tin(II) oxide, 2D form, +2.4% uniaxial strain along the shortest lattice vector by GGA-PBE -> hole effective mass m_h* harmonically averaged over directions 4.454 m0, total energy per atom referenced to zero strain -0.112 meV per atom, uniaxial stress as force per unit width (positive for tension) -0.041 N/m
ordered In₀.₅Al₀.₅P (P3m1), (0001) in-plane biaxial strain of +1%, no out-of-plane cell relaxation by mBJ -> theoretical E_g^dir 1.997 eV; vs measured: In0.5Al0.5P (alloy, F-43m): smallest direct gap = 2.61 eV (film, 6e+17 carriers per cm³, p-type cladding layer in laser structure, photoreflectance)
WMoS2Te2 (P-6m2), +1.5% shear strain between [11-20] and [0001] by r2SCAN+rVV10 -> lowest zone-center optical phonon frequency (negative if imaginary) 23.70 cm⁻¹
tau-MnAl (P4/mmm) by DFT-LDA -> net magnetization 1.05 Bohr magnetons per atom